crystal	space group	system	method	unrelaxed formation energy [eV]	change of net moment [μB]
Ba2Sc2(B2O5)(BO3)2	C2/c, No. 15	neutral Ba monovacancy, Ba-rich chemical potentials	DFT-r2SCAN	11.05	1.9